Calculations on triclinic C4H14N2O10Te2V2 in P-1, #2 with r2SCAN+U+rVV10 yield a splitting of the top two valence bands of 0.19 eV.

Calculations on monoclinic KTa(AsO4)2 in C2/m, #12 with r2SCAN yield a splitting of the top two valence bands of 0.06 eV.

Calculations on chalcopyrite LiInTe2 in I-42d, #122 with r2SCAN+rVV10 yield a splitting of the top two valence bands of 0.01 eV.

With r2SCAN, we obtain for CsSi3O6(OH) in P212121 a splitting of the top two valence bands of 0.00 eV.

With r2SCAN+rVV10, we obtain for Fr5IBr4 in Immm a splitting of the top two valence bands of 0.09 eV.

With r2SCAN+rVV10, we obtain for rhombohedral RbK2Ag3P2 in R-3m, #166 a splitting of the top two valence bands of 0.00 eV.

With r2SCAN, we obtain for orthorhombic PdF4 in Fdd2, #43 a splitting of the top two valence bands of 0.09 eV.

With r2SCAN+rVV10, we obtain for triclinic C32H30Ag2N4O8 in P-1, #2 a splitting of the top two valence bands of 0.22 eV.

With r2SCAN, we obtain for rhombohedral BiSc(BO3)2 in R-3, #148 a splitting of the top two valence bands of 0.81 eV.

Calculations on YAuTe2 in Cm with r2SCAN+rVV10 yield a splitting of the top two valence bands of 0.04 eV.

Calculations on monoclinic Nd2(HPO3)3·H2O in P21/c, #14 with r2SCAN yield a splitting of the top two valence bands of 0.00 eV.

Calculations on orthorhombic SrTaO2N in C2221, #20 with r2SCAN yield a splitting of the top two valence bands of 0.64 eV.

With r2SCAN+rVV10, we obtain for orthorhombic Ba2OSe in Pmn21, #31 a splitting of the top two valence bands of 0.00 eV.

Calculations on monoclinic Ag2(NH3)(N5)2 in P21/c, #14 with r2SCAN yield a splitting of the top two valence bands of 0.00 eV.

With r2SCAN+rVV10, we obtain for BeInCl3 in C2/m a splitting of the top two valence bands of 0.27 eV.

Calculations on monoclinic K3NaHf2O6 in C2/m, #12 with r2SCAN yield a splitting of the top two valence bands of 0.00 eV.

Calculations on tetragonal AgAuGa2Se4 in I-4, #82 with r2SCAN+rVV10 yield a splitting of the top two valence bands of 0.20 eV.

Calculations on CsNaPbCl6 in P312 with r2SCAN+rVV10 yield a splitting of the top two valence bands of 0.00 eV.

Calculations on rhombohedral CsRb2KAu4 in R-3m, #166 with r2SCAN yield a splitting of the top two valence bands of 1.85 eV.

With r2SCAN+rVV10, we obtain for triclinic C10H14Cl2N4OZn in P-1, #2 a splitting of the top two valence bands of 0.00 eV.

With r2SCAN, we obtain for monoclinic Zn2As2O7 in C2/c, #15 a splitting of the top two valence bands of 0.00 eV.

With r2SCAN+rVV10, we obtain for triclinic C10H18N8NiO2 in P-1, #2 a splitting of the top two valence bands of 0.49 eV.

Calculations on monoclinic C18H22Cl4N10O3Re2 in C2/m, #12 with r2SCAN+rVV10 yield a splitting of the top two valence bands of 0.07 eV.

With r2SCAN+rVV10, we obtain for monoclinic CaYAuTe3 in P21/m, #11 a splitting of the top two valence bands of 0.34 eV.